Relaxed structures from a DFT study of Ru substituting for Sc at the coincidence interface of Al3Sc(111) with O-terminated α-quartz SiO2(0001)

They can include metastable forms and reference structures, such as a clean host or a free molecule. Learned potentials proposed many of the starting structures, and made any amorphous part.

A slab (Al60O48RuSc19Si20, net moment 1.6 μB), relaxed in r2SCAN with the first 24 atoms held:
148
Lattice="8.6688 5.0049 0 -8.6688 5.0049 0 0 0 38.53" pbc="T T F"
Si -1.861 3.516 15.063
Si -6.321 6.066 15.087
Si 2.376 6.011 15.206
Si -1.43 8.113 15.268
O 2.099 2.583 15.479
O -2.145 4.993 15.578
O 1.904 7.372 15.944
O 7.324 4.431 16.205
O -1.459 2.54 16.318
O -6.461 5.19 16.513
O -0.917 7.055 16.489
O 2.559 5.065 16.567
Al 2.22 3.282 17.142
Al -2.137 5.674 17.226
Al 2.312 8.431 17.369
Sc 6.624 5.895 17.591
Al -0.446 3.307 17.721
Sc 0.767 5.935 17.681
Al -0.732 8.459 17.805
Al 0.95 0.931 17.948
Al -3.807 3.241 17.94
Al 5.022 3.236 17.925
Al 3.835 5.717 17.895
Sc -4.898 5.806 17.953
O -3.62 6.888 6.5
O 5.617 6.52 6.591
O 0.319 4.587 6.686
O 1.127 9.075 6.746
O 3.017 3.185 7.555
O 6.414 5.556 7.611
O 1.833 8.017 7.742
Si -4.369 7.158 7.884
O 1.75 2.62 8.003
Si 0.681 3.916 8.086
Si 5.181 6.472 8.148
Si 0.673 9.012 8.296
O 3.82 5.802 8.624
O -4.994 5.879 8.666
O -0.739 8.43 8.751
O -0.549 3.216 8.883
O -3.351 7.869 8.943
O 1.307 5.029 9.094
O -3.137 2.674 9.155
O -7.523 5.138 9.35
Si 2.668 5.578 9.72
Si -2.022 8.302 9.711
Si -6.056 5.65 9.839
Si -1.785 3.175 9.89
O 2.305 6.989 10.436
O -2.106 4.62 10.539
O 6.356 4.72 10.456
O 2.457 1.958 10.776
O -5.457 4.481 10.801
O 3.227 4.531 10.847
O -1.65 7.22 10.865
O -1.449 2.136 11.102
Si 2.853 8.083 11.473
Si 6.972 5.642 11.628
Si -1.724 5.784 11.574
Si 2.835 3.216 11.694
O 8.357 4.977 12.121
O 4.175 7.497 12.188
O -0.291 5.449 12.253
O 1.542 3.553 12.6
O 1.723 8.306 12.618
O 4.067 2.842 12.693
O -2.841 5.859 12.76
O 5.951 5.703 12.911
Si 0.579 9.247 13.227
Si 0.431 4.46 13.298
Si 4.847 6.761 13.435
Si -3.778 6.827 13.635
O -0.648 3.489 14
O -7.424 5.407 14.133
O -0.359 8.246 14.097
O 3.714 5.997 14.336
O -3.177 2.854 14.414
O 1.112 5.4 14.446
O -4.817 5.903 14.5
O -2.872 7.712 14.687
Sc -2.07 4.222 19.997
Al 2.329 6.653 20.022
Sc 0.824 9.113 20.046
Al -0.652 1.69 20.106
Al 0.843 4.216 20.102
Al 6.561 4.192 20.079
Al -0.626 6.665 20.101
Al 2.267 1.633 20.182
Al -4.955 4.17 20.24
Al 5.188 6.649 20.174
Al -3.534 6.696 20.225
Sc 3.681 4.126 20.252
Al -2.072 2.504 22.466
Sc 0.818 2.502 22.488
Al 3.711 2.474 22.539
Al -6.416 4.989 22.504
Al -3.508 4.98 22.509
Al -0.634 5.006 22.458
Al 2.238 5.01 22.497
Al 5.155 5.008 22.531
Al 8.039 5.012 22.473
Sc -2.065 7.52 22.49
Al 0.814 7.502 22.473
Sc 3.695 7.483 22.514
Al -0.633 3.338 24.84
Sc 0.819 5.848 24.843
Al 0.81 0.835 24.858
Al -3.525 3.336 24.862
Al 2.248 3.332 24.858
Al 5.156 3.329 24.863
Sc -4.974 5.829 24.883
Al -2.075 5.843 24.853
Al 3.71 5.845 24.869
Sc 6.597 5.838 24.857
Al -0.622 8.341 24.851
Al 2.257 8.339 24.869
Al -0.631 1.675 27.209
Al 2.219 1.676 27.245
Sc -2.087 4.174 27.186
Al 0.8 4.204 27.164
Sc 3.708 4.16 27.189
Al 6.6 4.18 27.248
Al -3.537 6.655 27.248
Al -0.621 6.673 27.242
Sc 0.815 9.154 27.217
Al -4.97 4.186 27.278
Al 2.257 6.673 27.269
Al 5.163 6.663 27.255
Ru 0.752 2.698 29.135
Al 3.621 2.427 29.559
Al -1.925 2.518 29.58
Al 2.163 4.922 29.576
Al 5.032 4.944 29.589
Al -3.416 4.969 29.627
Al -0.562 4.962 29.578
Al -6.466 5.056 29.648
Al 8.086 5.119 29.59
Sc -2.094 7.51 29.603
Al 0.802 7.435 29.73
Sc 3.76 7.507 29.671
Al 2.078 3.144 31.612
Al 0.786 0.881 31.893
Al 4.914 3.341 31.924
Al 3.419 5.603 31.859
Sc -4.853 5.709 31.937
Sc 6.373 5.825 31.879
Al 2.124 8.381 31.908
Al -0.564 8.582 31.89

A slab (Al60O48RuSc19Si20, net moment 1.6 μB), relaxed in r2SCAN with the first 24 atoms held:
148
Lattice="8.6688 5.0049 0 -8.6688 5.0049 0 0 0 38.53" pbc="T T F"
Si -1.861 3.516 15.063
Si -6.321 6.066 15.087
Si 2.376 6.011 15.206
Si -1.43 8.113 15.268
O 2.099 2.583 15.479
O -2.145 4.993 15.578
O 1.904 7.372 15.944
O 7.324 4.431 16.205
O -1.459 2.54 16.318
O -6.461 5.19 16.513
O -0.917 7.055 16.489
O 2.559 5.065 16.567
Al 2.22 3.282 17.142
Al -2.137 5.674 17.226
Al 2.312 8.431 17.369
Sc 6.624 5.895 17.591
Al -0.446 3.307 17.721
Sc 0.767 5.935 17.681
Al -0.732 8.459 17.805
Al 0.95 0.931 17.948
Al -3.807 3.241 17.94
Al 5.022 3.236 17.925
Al 3.835 5.717 17.895
Sc -4.898 5.806 17.953
O -3.62 6.888 6.5
O 5.615 6.521 6.592
O 0.319 4.587 6.686
O 1.128 9.076 6.746
O 3.017 3.185 7.556
O 6.411 5.556 7.61
O 1.832 8.017 7.742
Si -4.369 7.158 7.884
O 1.749 2.62 8.004
Si 0.68 3.915 8.087
Si 5.179 6.473 8.149
Si 0.673 9.012 8.296
O 3.818 5.803 8.624
O -4.994 5.879 8.666
O -0.74 8.432 8.749
O -0.55 3.216 8.883
O -3.351 7.869 8.944
O 1.306 5.029 9.095
O -3.138 2.673 9.157
O -7.523 5.138 9.35
Si 2.667 5.578 9.721
Si -2.022 8.302 9.71
Si -6.056 5.65 9.839
Si -1.785 3.175 9.89
O 2.304 6.989 10.436
O -2.106 4.62 10.539
O 6.356 4.72 10.456
O 2.458 1.958 10.776
O -5.456 4.481 10.801
O 3.226 4.532 10.847
O -1.648 7.22 10.863
O -1.449 2.136 11.102
Si 2.853 8.083 11.473
Si 6.972 5.642 11.628
Si -1.724 5.784 11.573
Si 2.835 3.216 11.694
O 8.357 4.976 12.121
O 4.175 7.496 12.188
O -0.291 5.449 12.254
O 1.541 3.553 12.6
O 1.724 8.306 12.619
O 4.067 2.843 12.694
O -2.841 5.861 12.759
O 5.951 5.703 12.912
Si 0.579 9.247 13.227
Si 0.431 4.46 13.298
Si 4.847 6.761 13.435
Si -3.779 6.828 13.635
O -0.648 3.489 14
O -7.425 5.407 14.133
O -0.359 8.246 14.097
O 3.714 5.997 14.337
O -3.177 2.854 14.414
O 1.112 5.399 14.446
O -4.817 5.903 14.5
O -2.872 7.712 14.687
Sc -2.071 4.221 20
Al 2.328 6.653 20.025
Sc 0.825 9.113 20.044
Al -0.652 1.69 20.104
Al 0.843 4.215 20.101
Al 6.563 4.19 20.078
Al -0.624 6.665 20.103
Al 2.264 1.635 20.18
Sc 3.68 4.125 20.247
Al -4.956 4.169 20.24
Al -3.534 6.697 20.226
Al 5.187 6.651 20.176
Al -2.07 2.51 22.469
Sc 0.815 2.508 22.49
Al 3.708 2.478 22.534
Al -6.419 4.993 22.497
Al -3.508 4.983 22.512
Al -0.639 5.003 22.461
Al 2.237 5.01 22.493
Al 5.155 5.009 22.525
Al 8.04 5.011 22.465
Sc -2.068 7.518 22.495
Al 0.811 7.5 22.466
Sc 3.699 7.486 22.526
Al 0.811 0.843 24.847
Sc 0.8 5.839 24.827
Sc 6.6 5.838 24.841
Al -0.629 8.338 24.843
Al -3.514 3.342 24.894
Al -0.645 3.337 24.875
Al 2.242 3.341 24.863
Al 5.156 3.331 24.866
Sc -4.973 5.84 24.863
Al -2.083 5.834 24.88
Al 3.704 5.846 24.867
Al 2.257 8.341 24.857
Al 2.247 1.668 27.235
Al 0.809 4.185 27.245
Sc 3.7 4.162 27.18
Al 6.586 4.171 27.221
Al -0.629 6.676 27.24
Al 2.292 6.699 27.192
Sc 0.8 9.19 27.17
Al -0.659 1.67 27.256
Al -4.961 4.148 27.278
Sc -2.053 4.193 27.283
Al -3.54 6.66 27.257
Al 5.127 6.699 27.269
Al 2.339 5.094 29.465
Al 0.92 7.552 29.464
Al -2.165 2.478 29.623
Al 3.664 2.596 29.575
Al 8.087 4.941 29.57
Al -6.372 4.97 29.553
Al -3.602 4.954 29.628
Al 5.127 5.071 29.551
Sc -2.115 7.504 29.646
Sc 0.78 2.488 29.655
Al -0.657 5 29.861
Ru 1.123 6.029 31.338
Al 0.878 0.548 31.92
Al 4.932 3.552 31.928
Al 2.168 3.672 31.91
Sc 6.688 5.716 31.877
Sc -5.041 6.01 31.883
Al 3.677 5.981 31.859
Al -0.405 8.111 31.904
Al 2.351 8.265 31.872
